C₇H₁₁N₃O₂S (P-1, triclinic) by r2SCAN+rVV10 -> electrons per atom (filled shells, N 2p) 3.5, band centre from the valence band top (filled shells, N 2p) -5.38 eV, electrons per atom (filled shells, S 3p) 3.8, band centre from the valence band top (filled shells, S 3p) -3.12 eV